First-principles data

## Zn3PtRhIrY3 (space group P3, no. 143), palladium on the rhodium site, substituted fraction x = 1/6
r²SCAN+rVV10 results
substitution energy: -0.2 eV

## beta-gallium(II) selenide (space group P63/mmc, no. 194), tungsten on the gallium site, substituted fraction x = 1/16
HSE06+D3(BJ) results
remark: doubtful: it includes the strain energy of another functional's geometry
substitution energy: 4.5 eV

## AlB2 (space group P6/mmm), Hf substituting for Al, 1 in 18
SevenNet-0 (machine-learned potential) results
substitution energy: -3.0 eV

## Zn2Pt3Ti2 (space group R-3m, no. 166), gallium on the zinc site, substituted fraction x = 1/8
r²SCAN results
substitution energy: 0.0 eV

## BiSb2GaTe6 (space group P1, no. 1), arsenic on the tellurium site (site 2 of 6), substituted fraction x = 1/18
HSE results
remark: doubtful: it includes the strain energy of another functional's geometry
substitution energy: 0.4 eV

## InTe (indium(II) telluride) (space group I4/mcm, no. 140), gadolinium on the indium site (4-fold site), substituted fraction x = 1/16
HSE results
remark: doubtful: it includes the strain energy of another functional's geometry
substitution energy: -2.1 eV

## HgCd4S4Se (space group P1, no. 1), arsenic on the sulfur site (site 4 of 4), substituted fraction x = 1/16
GGA-PBEsol results
substitution energy: 1.8 eV

## ordered Mg0.25Zn0.75S (space group P-43m, no. 215), bismuth on the sulfur site, substituted fraction x = 1/16
SevenNet-0 (machine-learned potential) results
substitution energy: 3.2 eV

## CdPb5S3Se3 (space group Pmm2, no. 25), chlorine on the sulfur site (site 1 of 3), substituted fraction x = 1/6
DFT-LDA results
substitution energy: -0.2 eV

## Mo3NbS3Se5 (space group Cm, no. 8), bismuth on the selenium site (site 3 of 5), substituted fraction x = 1/10
rVV10 results
substitution energy: 1.9 eV

## HfTaVSi6 (space group P2), Nb substituting for Ta, 1 in 4
HSE results
substitution energy: -0.2 eV

## Ta2CoSi2 (space group C2/m), Ni substituting for Co, 1 in 6
GGA-PBEsol results
substitution energy: 0.0 eV